Calculated properties

Compound & System & Theory & Remark & Result \\
\hline
Si(001)–SiO₂ interface model 2 & Si atom (bonded to 3 O at 1.63 to 1.66 Å and 1 Si at 2.42 Å; 0.0 Å from the defect's centre; at the interface) at a Si dangling bond (backed by two O and one Si) (charge +1; at the interface) in a stack & r²SCAN ΔSCF on HSE06 geometries & atoms' shifts narrowly missed their lab check; one small model of the interface; the defect has rebonded away from its first site; the frozen core made Si's shifts 12% too large in test molecules & Si 2p core-level shift relative to the mean binding energy inside defect-free Si 3.38 eV \\
diamond cubic silicon & defect pair of a substitutional Sb atom and a substitutional In atom (Sb_Si–In_Si), charge 0, atom: Si with 3 Si at 2.33 Å and 1 In at 2.50 Å, 2.5 Å from the defect & HSE06 ΔSCF on r²SCAN geometries & such values missed their lab check; one k-point can split like atoms by about 0.3 eV; the frozen core may make Si's shifts 10 to 20% too large & ΔBE(Si 2p) vs. defect-free bulk -0.52 eV \\
SiO₂/4H-SiC (polar faces, model 3) & Si atom (bonded to 3 O at 1.60 to 1.64 Å and 1 C at 1.88 Å; 1.3 Å into the amorphous SiO2 from the interface at the C face (000-1) of 4H-SiC) in a stack & HSE06 ΔSCF & atoms' shifts narrowly missed their lab check; one small model of the interface; the frozen core made Si's shifts 12% too large in test molecules; includes this model's interface dipole & ΔBE(Si 2p) vs. the 4H-SiC interior mean 1.80 eV \\